Computed values

LiGaSi [F-43m], electrons by HSE06+SOC -> Seebeck coefficient at 900 K and a carrier concentration of 1e+18 cm⁻³ 39 μV/K, Seebeck coefficient at 900 K and a carrier concentration of 1e+19 cm⁻³ -306 μV/K, Seebeck coefficient at 900 K and a carrier concentration of 1e+20 cm⁻³ -250 μV/K, Seebeck coefficient at 900 K and a carrier concentration of 1e+21 cm⁻³ -122 μV/K
ordered Mg0.5Zn0.5O [#33], hole carriers by HSE06+SOC -> Seebeck coefficient at 900 K and a carrier concentration of 1e+18 cm⁻³ 855 μV/K, Seebeck coefficient at 900 K and a carrier concentration of 1e+19 cm⁻³ 656 μV/K, Seebeck coefficient at 900 K and a carrier concentration of 1e+20 cm⁻³ 458 μV/K, Seebeck coefficient at 900 K and a carrier concentration of 1e+21 cm⁻³ 264 μV/K
Zn2OS [#122], hole carriers by HSE06+SOC -> Seebeck coefficient at 900 K and a carrier concentration of 1e+18 cm⁻³ 784 μV/K, Seebeck coefficient at 900 K and a carrier concentration of 1e+19 cm⁻³ 586 μV/K, Seebeck coefficient at 900 K and a carrier concentration of 1e+20 cm⁻³ 391 μV/K, Seebeck coefficient at 900 K and a carrier concentration of 1e+21 cm⁻³ 215 μV/K
BaGaAlO4 [C2], holes by r2SCAN+SOC -> Seebeck coefficient at 900 K and a carrier concentration of 1e+18 cm⁻³ 816 μV/K, Seebeck coefficient at 900 K and a carrier concentration of 1e+19 cm⁻³ 618 μV/K, Seebeck coefficient at 900 K and a carrier concentration of 1e+20 cm⁻³ 420 μV/K, Seebeck coefficient at 900 K and a carrier concentration of 1e+21 cm⁻³ 225 μV/K
L-Mg2NF, hole carriers by HSE06+SOC -> Seebeck coefficient at 900 K and a carrier concentration of 1e+18 cm⁻³ 800 μV/K, Seebeck coefficient at 900 K and a carrier concentration of 1e+19 cm⁻³ 601 μV/K, Seebeck coefficient at 900 K and a carrier concentration of 1e+20 cm⁻³ 403 μV/K, Seebeck coefficient at 900 K and a carrier concentration of 1e+21 cm⁻³ 205 μV/K
Zr2ON2 [P1], holes by r2SCAN+SOC -> Seebeck coefficient at 900 K and a carrier concentration of 1e+18 cm⁻³ 723 μV/K, Seebeck coefficient at 900 K and a carrier concentration of 1e+19 cm⁻³ 524 μV/K, Seebeck coefficient at 900 K and a carrier concentration of 1e+20 cm⁻³ 327 μV/K, Seebeck coefficient at 900 K and a carrier concentration of 1e+21 cm⁻³ 134 μV/K
Li3SbO4 [#13], hole carriers by HSE06+SOC -> Seebeck coefficient at 900 K and a carrier concentration of 1e+18 cm⁻³ 868 μV/K, Seebeck coefficient at 900 K and a carrier concentration of 1e+19 cm⁻³ 670 μV/K, Seebeck coefficient at 900 K and a carrier concentration of 1e+20 cm⁻³ 472 μV/K, Seebeck coefficient at 900 K and a carrier concentration of 1e+21 cm⁻³ 276 μV/K
body-centered orthorhombic BeH2, electron transport by HSE06+SOC -> Seebeck coefficient at 900 K and a carrier concentration of 1e+18 cm⁻³ -625 μV/K, Seebeck coefficient at 900 K and a carrier concentration of 1e+19 cm⁻³ -428 μV/K, Seebeck coefficient at 900 K and a carrier concentration of 1e+20 cm⁻³ -241 μV/K, Seebeck coefficient at 900 K and a carrier concentration of 1e+21 cm⁻³ -119 μV/K
rock-salt KBr [Fm-3m], holes by r2SCAN+SOC -> Seebeck coefficient at 900 K and a carrier concentration of 1e+18 cm⁻³ 810 μV/K, Seebeck coefficient at 900 K and a carrier concentration of 1e+19 cm⁻³ 612 μV/K, Seebeck coefficient at 900 K and a carrier concentration of 1e+20 cm⁻³ 414 μV/K, Seebeck coefficient at 900 K and a carrier concentration of 1e+21 cm⁻³ 224 μV/K
ordered Cd0.2Zn0.8Se [#119], hole carriers by HSE06+SOC -> Seebeck coefficient at 900 K and a carrier concentration of 1e+18 cm⁻³ 656 μV/K, Seebeck coefficient at 900 K and a carrier concentration of 1e+19 cm⁻³ 458 μV/K, Seebeck coefficient at 900 K and a carrier concentration of 1e+20 cm⁻³ 266 μV/K, Seebeck coefficient at 900 K and a carrier concentration of 1e+21 cm⁻³ 115 μV/K
InRh2Ta2Sb [#122], electron transport by HSE06+SOC -> Seebeck coefficient at 900 K and a carrier concentration of 1e+18 cm⁻³ -648 μV/K, Seebeck coefficient at 900 K and a carrier concentration of 1e+19 cm⁻³ -458 μV/K, Seebeck coefficient at 900 K and a carrier concentration of 1e+20 cm⁻³ -267 μV/K, Seebeck coefficient at 900 K and a carrier concentration of 1e+21 cm⁻³ -117 μV/K
tetragonal PdS, electron transport by HSE06+SOC -> Seebeck coefficient at 900 K and a carrier concentration of 1e+18 cm⁻³ -414 μV/K, Seebeck coefficient at 900 K and a carrier concentration of 1e+19 cm⁻³ -344 μV/K, Seebeck coefficient at 900 K and a carrier concentration of 1e+20 cm⁻³ -164 μV/K